the gas-phase reaction TaCl(OiPr)4 → Ta(OiPr)4 + Cl | PBE0-D3(BJ) | Ta-Cl distance to the leaving ligand in the reactant: 2.446 Å | total Wiberg-Mayer bond order to the leaving ligand: 0.64 | relaxed force constant of the bond that breaks: 135 N/m | Bader charge on the leaving ligand in the reactant: -0.69 e | electronic dissociation energy to unrelaxed fragments: 548 kJ/mol
gas-phase reaction TaCl4(Me-amd) → TaCl3(Me-amd) + Cl, Me-amd: N,N'-dimethylacetamidinato | PBE0-D3(BJ) | Ta-Cl distance to the leaving ligand in the reactant: 2.344 Å | total Wiberg-Mayer bond order to the leaving ligand: 0.87 | relaxed force constant of the bond that breaks: 183 N/m | Bader charge on the leaving ligand in the reactant: -0.60 e | electronic dissociation energy to unrelaxed fragments: 447 kJ/mol
gas-phase reaction TaCl4(OtBu) → TaCl3(OtBu) + Cl | PBE0-D3(BJ) | Ta-Cl distance to the leaving ligand in the reactant: 2.344 Å | total Wiberg-Mayer bond order to the leaving ligand: 0.86 | relaxed force constant of the bond that breaks: 194 N/m | Bader charge on the leaving ligand in the reactant: -0.59 e | electronic dissociation energy to unrelaxed fragments: 465 kJ/mol